{"formula": "Co3NiSi8", "sg": "Pm-3m", "case": "neutral Co vacancy, 24-atom cell, from the pure elements", "xc": "LDA", "remark": "doubtful: it includes the strain energy of another functional's geometry", "formation energy [eV]": 3.1}
{"formula": "Na3Cl2I", "sg": "P-3m1", "case": "neutral sodium vacancy (next to 6 Cl), 24 atoms per supercell, pure elements as reference", "xc": "PBE", "formation energy [eV]": 3.3}
{"formula": "Si2GeSn", "sg": "R3m", "case": "neutral Sn interstitial, 52-atom cell, from the pure elements", "xc": "r²SCAN", "remark": "doubtful: it includes the strain energy of another functional's geometry", "formation energy [eV]": 2.9}
{"formula": "GeSi4C5", "sg": "P3m1", "case": "neutral C vacancy (site 1 of 5), 40-atom cell, from the pure elements", "xc": "MS2", "remark": "doubtful: it includes the strain energy of another functional's geometry", "formation energy [eV]": 4.7}
{"formula": "Pb2ZrTiO6", "sg": "Cm", "case": "neutral O vacancy (next to 1 Ti and 1 Zr), 30-atom cell, from the pure elements", "xc": "PBEsol", "formation energy [eV]": 5.0}
{"formula": "In7PAs6", "sg": "R3", "case": "neutral phosphorus antisite on the indium site (site 2 of 3), 28 atoms per supercell, pure elements as reference", "xc": "r2SCAN+D3(BJ)", "remark": "doubtful: it includes the strain energy of another functional's geometry", "formation energy [eV]": 2.7}
{"formula": "ordered Sn0.5Ge0.5O2", "sg": "Pmn21", "case": "neutral tin antisite on the germanium site, 24 atoms per supercell, pure elements as reference", "xc": "MACE-MPA-0+D3(BJ) (machine-learned potential)", "formation energy [eV]": -0.1}
{"formula": "ordered In0.5Ga0.5As0.75P0.25", "sg": "Fmm2", "case": "neutral arsenic antisite on the phosphorus site, in-plane biaxial strain of -1%, (010)-oriented ({100} in the tetragonal setting), supercell size 32 atoms, elemental reference states", "xc": "PBE+D3(BJ)", "formation energy [eV]": 0.2}
{"formula": "ordered HfS0.5Se0.5Te", "sg": "P3m1", "case": "neutral interstitial hydrogen atom, 24 atoms per supercell, pure elements as reference", "xc": "LDA", "remark": "doubtful: it includes the strain energy of another functional's geometry", "formation energy [eV]": 0.5}
{"formula": "GeTi3O8", "sg": "C2/m", "case": "neutral oxygen vacancy (site 1 of 3), 48 atoms per supercell, pure elements as reference", "xc": "LDA", "remark": "doubtful: it includes the strain energy of another functional's geometry", "formation energy [eV]": 4.3}
{"formula": "ordered MoS0.25Se0.75Te", "sg": "P3m1", "case": "neutral tellurium antisite on the selenium site (site 2 of 3), 48 atoms per supercell, pure elements as reference", "xc": "r²SCAN", "remark": "doubtful: it includes the strain energy of another functional's geometry", "formation energy [eV]": 0.7}
{"formula": "ordered MoS0.5Te1.5", "sg": "P3m1", "case": "neutral sulfur antisite on the molybdenum site (next to 6 Te), 24 atoms per supercell, pure elements as reference", "xc": "MACE-MPA-0 (machine-learned potential)", "remark": "doubtful: it includes the strain energy of another functional's geometry", "formation energy [eV]": 2.2}
{"formula": "defect chalcopyrite ZnIn2Se4", "case": "neutral zinc vacancy, biaxially strained by -1% in the (001) plane, supercell of 35 atoms, pure-element chemical potentials", "xc": "PBEsol", "formation energy [eV]": 3.2}
{"formula": "MgCd2Zn3O6", "sg": "P3m1", "case": "neutral oxygen vacancy (site 2 of 6), 36 atoms per supercell, pure elements as reference", "xc": "LDA", "remark": "doubtful: it includes the strain energy of another functional's geometry", "formation energy [eV]": 4.0}
{"formula": "Ti3CN2", "sg": "Immm", "case": "neutral carbon vacancy, 30 atoms per supercell, pure elements as reference", "xc": "SevenNet-l3i5 (machine-learned potential)", "formation energy [eV]": 1.3}
{"formula": "ordered Ga0.5Al1.5O3", "sg": "R3", "case": "neutral aluminum vacancy (site 3 of 3), 40 atoms per supercell, pure elements as reference", "xc": "PBEsol", "remark": "doubtful", "formation energy [eV]": 12.2}